formula & case & functional & remark & Bader charge of the reacting O atom at the transition state [e] & Bader charge of the reacting H atom at the transition state [e] & Bader charge of the reacting Hf atom at the transition state [e] & Bader charge of the reacting Cl atom at the transition state [e] \\
\hline
amorphous SiO₂ with 4.1 OH/nm² & reaction O-H* + HfCl4 → O-HfCl3* + HCl at a full inhibitor layer of pivalic acid (bound by tBuCOOH + OH* → C5H9O2* + H2O; 2.8 per nm²), simulation cell cross-section 1.45 nm² & r²SCAN+rVV10 & one patch of a glass that a learned potential made; the slab has a lower form & -1.50 & 0.47 & 2.56 & -0.47 \\